Computed values

We ran SevenNet-0 (machine-learned potential) on the Pb3SSeTe(100) surface (space group C2/m) (6.5 Å thick layer) and found that its surface energy is 0.33 J/m².
When the (010) surface of PtPd5Cu6 (space group Cmmm) (6.3 Å film) is calculated with DFT (r2SCAN), the density of states within about 0.2 eV of the Fermi level is 1.149 states/eV per atom.
When Cu2MgZnP4O14 (space group C2) is calculated with DFT (r2SCAN), the volume is 10.7 Å³ per atom.
When the CsCo2P2(101) surface (space group I4/mmm) (14.1 Å thick layer) is calculated with DFT-LDA, the density of states within about 0.2 eV of the Fermi level is 0.565 states/eV per atom and the largest spin moment on one atom is 0.000 μB.
When Ti4Nb3Pt2 (space group P-3m1) is calculated with DFT (r2SCAN), the formation energy is -0.54 eV per atom.
We ran DFT-LDA on aluminum replacing boron in MnB2TiO6 (space group R-3) (Al doping level: 25%) and found that its net spin moment of the cell is 10 μB and its largest spin moment on one atom is 4.441 μB.
When LaScCu4 (space group P6/mmm) is calculated with DFT (r2SCAN), the lattice constant a is 4.257 Å, the lattice constant c is 6.886 Å, the density is 6.732 g/cm³, the mean distance to the nearest neighbour is 2.643 Å and the mean distance from Cu to its 7 nearest neighbours is 2.644 Å.
We ran PBEsol+DMFT on Fe5W3B8 (space group C2) and found that its computed band gap is 0.00 eV.
When a neutral aluminum vacancy defect in La3TiAl2O9 (space group Cmmm) (supercell of 30 atoms) is calculated with DFT (PBEsol), the density of states within about 0.4 eV of the Fermi level is 0.443 states/eV per atom, the spin polarisation near the Fermi level is -11.26 %, the net spin moment of the cell is 0.778 μB and the largest spin moment on one atom is 0.209 μB.
We ran SOGGA on a sheet of MnTa2S6 (space group C2/m) (1 layer) and found that its work function is 5.38 eV.
We ran HISS on HNiOCl (space group R3m) and found that its computed band gap is 5.43 eV.
We ran DFT (PBEsol) on the RbIF(001) surface (space group I4/mmm) (10.3 Å thick layer) and found that its computed band gap is 0.00 eV.
We ran hybrid DFT (HSE06) on the CsCo3O6(010) surface (space group C2/m) (8.4 Å thick layer) and found that its magnetic moment is 0.40 μB per atom.
When the (010) surface of Ag2SnTe3 (space group Fdd2) (20.3 Å film) is calculated with HISS, the computed band gap is 0.87 eV. When bulk Ag2SnTe3 (phase not stated) is measured, the band gap is 0.08 eV (thermal gap, transport).
We ran MEAM (force field) on the Co3Al4(11-20) surface (space group R3m) (4.1 Å thick layer) and found that its surface energy is 1.50 J/m².
When a neutral Sc vacancy (next to 4 Ag, 1 Al, 3 In and 6 Sc) in Sc4Ag2InAl (space group R-3m) (32-atom cell) is calculated with r²SCAN+SOC, the density of states within about 0.4 eV of the Fermi level is 0.726 states/eV per atom.
When selenium replacing carbon in V4AlC2 (space group Cmcm) (1 in every 12 substituted) is calculated with r²SCAN+SOC (remark: doubtful: it includes the strain energy of another functional's geometry), the substitution energy is 2.65 eV.
When Hf substituting for Al in CuAlTe2 (space group I-42d) (25% Hf) is calculated with PBEsol+SOC, the net spin moment of the cell is 0.909 μB, the largest spin moment on one atom is 0.481 μB and the largest orbital moment on one atom, in size is 0.146 μB.
When the BaMg2Ge2(100) surface (space group I4/mmm) (6.9 Å thick layer) is calculated with HSE03+SOC, the density of states within about 0.2 eV of the Fermi level is 0.456 states/eV per atom.
When TaVCdBr6 (space group Cm) is calculated with r²SCAN+D3(BJ), the formation energy is -1.06 eV per atom.
When the (11-20) surface of ScAgSn (space group P-6m2) (4.7 Å film) is calculated with DFT (PBEsol), the surface energy is 1.15 J/m².
We ran DFT (r2SCAN) on Al4N2PAs (space group P3m1) and found that its density of states within about 0.4 eV of the Fermi level is 0.033 states/eV per atom.
We ran DFT (r2SCAN) on the Mo2RuTe4(001) surface (space group P-1) (14.1 Å thick layer) and found that its surface energy is 0.24 J/m².
We ran GAM on Li3ScBi2 (space group C2/m) (remark: doubtful: the average over energy may be far from the value at the Fermi level itself, and can even change the other way) and found that its density of states within about 0.4 eV of the Fermi level is 0.275 states/eV per atom.